First-principles data

| Crystal | Symmetry | Theory | Result |
|---|---|---|---|
| HfThN2(0001) surface | #166 | r²SCAN | surface energy 2.17 J/m² |
| IrIn | Cmcm | r²SCAN | formation energy -0.04 eV per atom |